First-principles data

crystal	symmetry	system	method	remark	result
Al0.67Sc0.33N:As (wurtzite, 4.17% of anion sites substituted)	-	zero stress, one Al32Sc16N46As2 special quasirandom structure (SQS)	r2SCAN+rVV10	-	average Bader charge of Al 2.48 e; average Bader charge of Sc 1.87 e; average Bader charge of N -2.29 e; average Bader charge of As -2.01 e
reaction Ru(EtCp)(dmpd)(g) + 7 N2H4(g) → Ru(s) + 14 HCN(g) + 17 H2(g)	-	dmpd: 2,4-dimethylpentadienyl	ωB97M-V with measured sublimation enthalpies	this method missed its lab check	ΔH_r at 298 K 12.54 eV
a-InGaZnO4 at a low density of 4.75 g/cm³	-	O atom (bonded to 1 In, 2 Ga and 1 Zn; to 2 Ga and 1 Zn without the defect; 3.69 Å from the defect) at an O vacancy holding one H (charge -1; as H on metal; the missing O was bonded to 1 Ga and 3 Zn; nearest metals Ga at 1.7 Å, Zn at 1.8 Å, Zn at 2.1 Å, Ga at 3.7 Å and In at 3.7 Å)	r2SCAN	not checked against measurements; a learned potential made the glass; it may ionize in a larger cell; metals trap two of the electrons, and in HSE06 such forms are almost never as stable as charge +1; without the cell's charged background, about 0.2 eV higher per unit of positive charge; with the core hole its sign may differ	ΔE_B(O 1s, initial state) with respect to the pristine-film O average -0.29 eV; initial-state contribution to the O 1s binding energy shift, referenced to the same atom with no defect present 0.30 eV
wurtzite aluminum nitride	-	aluminum vacancy complexed with a hydrogen interstitial, ground-state configuration in each charge state	r2SCAN	not checked against measurements	relaxation volume in charge state -2 with the Fermi level at the valence band maximum 4.2 Å3; relaxation volume in charge state -2 with the Fermi level at the conduction band minimum -9.3 Å3; biaxial strain coefficient of the formation energy ((001) plane, tensile strain positive) in charge state -2, Fermi energy at the valence-band maximum -312 meV/%; strain sensitivity of the defect formation energy under [100] uniaxial tensile stress, signed minimum over orientations (q = -2, Fermi level at VBM) -120 meV/%; maximum strain derivative of the defect formation energy over orientations, uniaxial tension along [100], charge state -2, Fermi level at the VBM -107 meV/%
alpha-quartz SiO2	P3221	vacancy of O next to a vacancy of Si, net spin 0 μB at charge 0 and 1 μB at charge -1, in a metastable form at charge -1	r2SCAN	a lower electronic state was found; such values missed their lab check	Franck–Condon energy E_FC in final charge state 0, from the ground-state geometry of initial charge state -1 2.35 eV; Franck–Condon energy E_FC in final charge state -1, from the ground-state geometry of initial charge state 0 4.09 eV
zinc-blende gallium arsenide	F-43m, #216	gallium-on-arsenic antisite defect, charge -1, spin 1/2, about C3v symmetry, nucleus: As with 4 Ga at 2.44 to 2.48 Å, 3.95 Å from the atom with the most spin, mean of 3 alike	HSE06	-	C_Q(⁷⁵As) -16.6 MHz; quadrupole asymmetry parameter 0.36; atomic spin population (Voronoi partitioning) 0.035 electrons; atomic s spin population ρ_s (PAW sphere) 0.002 electrons; p-projected spin magnetization within the atom's PAW sphere 0.019 electrons
HfO2:Zr in the polar orthorhombic phase at 75% cation substitution, the dopants filling adjacent (100) cation planes in turn	-	polarization flipped uniformly in a stress-free Zr24Hf8O64 cell, polar layers and nonpolar spacers trading roles	r2SCAN+rVV10	-	mean anion displacement relative to the cations 0.576 angstrom; effective anion charge averaged over the switching path -1.96 e
SiCl3CH3(a) → CH3(a) + SiCl3(a) on the (110) face of CsCl-prototype RuSi terminated by both Ru and Si	-	-	r2SCAN+rVV10//rev-vdW-DF2	the same calculation in rev-vdW-DF2 missed its lab check; DFT didn't follow the whole path; an earlier saddle may be higher; further bonds break past the saddle	energy barrier for the surface reaction from the adsorbed initial state 0.91 eV; apparent activation barrier, referenced to the gas-phase reactant 0.30 eV